Al3Ta (tantalum trialuminide) (I4/mmm, #139), off-center C on the Ta site, D022 structure by DFT-r2SCAN (remark: a host atom left its site as it relaxed; another form has nearly the same energy) → ΔV_rel, 256-site supercell -2.2 Å^3, shortest defect–Al distance 2.05 Å, off-centre displacement of the C defect atom from its site 1.27 Å, net atomic charge of the C defect atom from Bader analysis -3.30 e
θ-alumina (C2/m, #12), missing Al atom, in its lowest form at each charge by DD-r²SCAN (remark: a doubtful state; not checked against measurements) → relaxation volume (charge state -3, electron reservoir at the VBM) -1.1 Å^3, defect relaxation volume in charge state -3 at E_F = E_CBM -22.8 Å^3, strain derivative of the defect formation energy, dE_f/dε, for biaxial tension in the (001) plane, q = -3, E_F at the VBM 236 meV/%, ∂E_form/∂ε for [100] uniaxial loading with free lateral relaxation, tensile strain positive, charge -3, Fermi energy at the VBM -26 meV/%